r²SCAN predicts that Sc2TaN3 (space group Pnma) has a minimum Ta–N interatomic distance of 2.19 Å and a minimum Sc–N interatomic distance of 2.21 Å.
r²SCAN predicts that Sr2Pt9Al16 (space group Immm) has an interband ε_2 at 0.5 eV of 74, an interband ε_2 at 0.75 eV of 46, an interband ε_2 at 1 eV of 32, an interband ε_2 at 1.25 eV of 26, an interband ε_2 at 1.5 eV of 21 and an interband ε_2 at 2 eV of 12.
r²SCAN with spin–orbit coupling gives Rb2AcReN4 (space group Pmn21) a r2SCAN band gap with spin-orbit coupling of 2.35 eV.
r²SCAN+U+rVV10 gives CsMgMoCl6 (space group P312) a ⟨μ_spin(Mo)⟩ including induced moments of 3 μB.
HSE06 gives LiNiScF6 (space group P42nm) a theoretical min. direct gap of 6.44 eV.
r²SCAN+rVV10 predicts that CsCaGaTe3 (space group Cmcm) has a ΔE_f of -1.2 eV per atom.
r²SCAN predicts that Rh12Si5 (space group I4/m) has a resistivity–mean free path product along the worst axis of 24.0 ×10⁻¹⁶ Ω m².
HSE06 gives MoP2O7 (space group Pa-3) a theoretical energy gap of 1.7 eV.
r²SCAN predicts that SrTl (space group Pm-3m) (remark: metallic, and in good metals electrons carry most of the heat) has a K/μ of 1.58, a speed of sound (longitudinal) of 2.78 km s⁻¹, a sound velocity v_T (shear mode) of 1.63 km s⁻¹, a mean sound speed of 1.80 km s⁻¹, a Debye temperature of 166 K and a theoretical minimum κ_L of 0.32 W m-1 K-1.
r²SCAN predicts that Zr2MoCu (space group Fm-3m) has a number of 4d electrons per zirconium atom in filled states of 3.1, a centroid of the occupied Zr 4d PDOS (E_F = 0) of -2.00 eV, a number of 4d electrons per molybdenum atom in filled states of 5.6, a centroid of the occupied Mo 4d PDOS (E_F = 0) of -1.54 eV, a number of 3d electrons per copper atom in filled states of 9.6 and a centroid of the occupied Cu 3d PDOS (E_F = 0) of -3.44 eV.
r²SCAN predicts that BaPtSi (space group P21/c) has a number of 5p electrons per barium atom in filled states of 6.0, a centroid of the occupied Ba 5p PDOS (E_F = 0) of -13.83 eV, a number of 5d electrons per platinum atom in filled states of 9.1, a centroid of the occupied Pt 5d PDOS (E_F = 0) of -3.80 eV, a number of 3p electrons per silicon atom in filled states of 3.3 and a centroid of the occupied Si 3p PDOS (E_F = 0) of -2.79 eV.
r²SCAN+U predicts that SrCo4O8 (space group C2/m) has a splitting between the top valence band and the next same-spin band of 0.10 eV.